Calculated properties

r2SCAN meta-GGA predicts that a (101̄1) slab of Zr₅Si₃N [P6₃/mcm, No. 193] has a surface formation energy of 2.0 J m-2.
HSE06 hybrid DFT gives ordered Sr₀.₂Ca₀.₈O [C2/m, No. 12] a computed smallest valence-to-conduction band separation at the same k-point of 5.48 eV, a computed band gap with SOC of 5.15 eV, a theoretical density of 3.76 g/cm^3 and a formation energy ΔEcp relative to the most competing phases of 19 meV/atom.
r2SCAN meta-GGA predicts that La9Ni5O19 [P4/mmm] has a theoretical density of 7.13 g/cm^3, a formation energy ΔEcp relative to the most competing phases of 10 meV/atom, a cohesive energy per atom of 6.30 eV per atom and a DOS(EF) of 0.07 per eV per atom.
r2SCAN meta-GGA predicts that Zr₁₆In₈CN₈ [P3m1, No. 156] (treated as non-magnetic) has a volume per atom of 17 A^3/atom.
r2SCAN meta-GGA gives SrRuO₄ [I4₁/a, No. 88] a theoretical density of 4.80 g/cm^3, a formation energy ΔEcp relative to the most competing phases of -2 meV/atom and a cohesive energy per atom of 5.05 eV per atom.
r2SCAN+rVV10 predicts that La₆P₅ [C2/m, No. 12] (remark: the magnetic order is undecided) has a net magnetic moment μ of 0.1 μB/atom.
r2SCAN, without spin-orbit coupling, at 300 K predicts that rocksalt calcia has a DOS effective mass of electrons mde of 1.34 m_e and a DOS effective mass md* for holes of 3.45 m_e.
r2SCAN+rVV10 gives Ag₂CdS₂ [P2₁/c, No. 14] a net magnetic moment μ of 0.0 μB/atom.
r2SCAN+rVV10 predicts that La₅Sb₄S [I4/m, No. 87] has a volume per atom of 33 A^3/atom.
r2SCAN meta-GGA gives CaZr₂Ir₂ [I4/mmm, No. 139] a volume per atom of 20 A^3/atom.
the study of a defect in DD-RSH-CAM (with r2SCAN's lattice and size correction) predicts that K replacing Sr in strontium zincate [Pnma, No. 62] has a DD-RSH-CAM donor ionization energy of 4.10 eV, a defect acceptor level above the VBM (DD-RSH-CAM) of 1.22 eV and a min(ET − EV, EC − ET) for the deepest defect level in DD-RSH-CAM of 1.22 eV.
r2SCAN+rVV10 predicts that Sr2PtGa [R3m] has a shear modulus G of 8 GPa and a Young's modulus of elasticity of 21 GPa.
r2SCAN+rVV10 gives Ho₂SiI₂ [R3̄m, No. 166] a formation energy of -1.3 eV per atom.
HSE06 hybrid DFT predicts that Cu₂InGaS₄ [I4̄, No. 82] (elements: metals) has a minimum anti-site pair energy of 0.08 eV.
the study of a defect (r2SCAN, against HSE06's band edges, with one trapped carrier's self-interaction removed) predicts that Mg replacing Sn in Ti₂Sn₃O₁₀ [Cmm2, No. 35] has a defect formation enthalpy at mid-gap EF under the growth conditions most favourable to the defect of 1.02 eV.
r2SCAN meta-GGA gives a (110) slab of KZnInSe₃ [Cmcm, No. 63] a surface formation energy of 0.3 J m-2.